First-principles data

* ordered Cs0.5K2.5As (P3m1, no. 156), same cell size and shape as CsK5P2: r2SCAN meta-GGA c33 35.29 GPa, c44 5.29 GPa, Poisson's ratio (Hill) 0.316, longitudinal sound velocity vl (polycrystalline) 3.232 km/s, transverse acoustic velocity vT in polycrystalline form 1.676 km/s, Debye temperature derived from elastic moduli 167.8 K
* Ga2Pd9Hf (P4/mmm, no. 123), same cell size and shape as HfPd9Sn2: r2SCAN meta-GGA c33 149.8 GPa, c44 61.36 GPa, Poisson's ratio (Hill) 0.345, longitudinal sound velocity vl (polycrystalline) 4.096 km/s, transverse acoustic velocity vT in polycrystalline form 1.992 km/s, Debye temperature derived from elastic moduli 264.8 K
* NiCuTi4 (P4/mmm, no. 123): HSE06 hybrid DFT c33 169.9 GPa, c44 76.19 GPa, Poisson's ratio (Hill) 0.317, longitudinal sound velocity vl (polycrystalline) 6.141 km/s, transverse acoustic velocity vT in polycrystalline form 3.180 km/s, Debye temperature derived from elastic moduli 431.1 K
* Li3SbSSe3 (R3m, no. 160): GGA-PBEsol c33 12.72 GPa, c44 7.33 GPa, Poisson's ratio (Hill) 0.256, longitudinal sound velocity vl (polycrystalline) 2.269 km/s, transverse acoustic velocity vT in polycrystalline form 1.300 km/s, Debye temperature derived from elastic moduli 137.8 K
* Sc4GaC2Pb (P-6m2, no. 187): r2SCAN meta-GGA c33 203.6 GPa, c44 54.69 GPa, Poisson's ratio (Hill) 0.215, longitudinal sound velocity vl (polycrystalline) 5.764 km/s, transverse acoustic velocity vT in polycrystalline form 3.474 km/s, Debye temperature derived from elastic moduli 436.4 K
* BaAuZn2Pb (I4mm), on the lattice of BaAuZn2Ge: GGA-PBEsol c33 134.1 GPa, c44 21.59 GPa, Poisson's ratio (Hill) 0.389, longitudinal sound velocity vl (polycrystalline) 3.627 km/s, transverse acoustic velocity vT in polycrystalline form 1.546 km/s, Debye temperature derived from elastic moduli 187.7 K
* Ni2CdBr6 (P-31m, no. 162): DFT-LDA c33 34.47 GPa, c44 5.71 GPa, Poisson's ratio (Hill) 0.317
* AlB4N5 (I-4, no. 82): r2SCAN meta-GGA c33 638.3 GPa, c44 339.2 GPa, Poisson's ratio (Hill) 0.175, empirically estimated Vickers hardness 42.41 GPa, longitudinal sound velocity vl (polycrystalline) 14.32 km/s, transverse acoustic velocity vT in polycrystalline form 8.990 km/s